Computed values

baddeleyite (ZrO₂), Ca_Zr–Cl_O, charge -2, spin 1/2, on the O site with 3 Zr at a mean 2.09 Å, about C1 symmetry, nucleus: Cl with 2 Zr at 2.44 to 2.47 Å, 3 O at 2.62 to 2.78 Å and 1 Ca at 2.66 Å, part of the defect, 2.47 Å from the atom with the most spin by r2SCAN on HSE06 geometries → CQ(³⁵Cl) -12.3 MHz, N↑ − N↓ in the atom's Voronoi cell 0.013 electrons
Si, Clᵢ, charge 0, spin 1/2, about C2 symmetry, nucleus: Cl with 2 Si at 2.17 Å, part of the defect, 2.17 Å from the atom with the most spin by DD-PBE0 on HSE06 geometries (remark: the cell is far too small for this state; sensitive to the k-mesh) → CQ(³⁵Cl) -34.5 MHz, N↑ − N↓ in the atom's Voronoi cell 0.006 electrons